Simulation summary

At the r²SCAN level, TaNb6Mo (#65) shows a bulk modulus of 188 GPa.
At the r²SCAN level, Sc3NiIn (#194) shows a bulk modulus of 73 GPa.
According to r2SCAN+rVV10, C24H24CoN6O4 (P-1) has a bulk modulus of 21 GPa.
At the r2SCAN+rVV10 level, Ba6Zn6ZrS14 (I4/mcm) shows a bulk modulus of 54 GPa.
At the r²SCAN level, Nb4InSiC2 (#187) shows a bulk modulus of 187 GPa.
According to r2SCAN+rVV10, MgZn2Te3 (#9) has a bulk modulus of 47 GPa.
At the r²SCAN level, MgZrAgAu (#216) shows a bulk modulus of 115 GPa.
At the r²SCAN level, TiV2Mn3 (#123) shows a bulk modulus of 58 GPa.
According to r²SCAN, Sr5AgO6 (#12) has a bulk modulus of 90 GPa.
At the r2SCAN+rVV10 level, NbTeI3 (#13) shows a bulk modulus of 16 GPa.
According to r²SCAN, HoSnGe (#63) has a bulk modulus of 73 GPa.
At the r²SCAN level, TiBe3 (#166) shows a bulk modulus of 129 GPa.
At the r²SCAN level, HfNb2 (#139) shows a bulk modulus of 140 GPa.
At the r²SCAN level, Ti3Ge (#223) shows a bulk modulus of 128 GPa.
At the r²SCAN level, Fe2ZrGa (#51) shows a bulk modulus of 128 GPa.
According to r²SCAN, Ta8W2Ru (C2/m) has a bulk modulus of 233 GPa.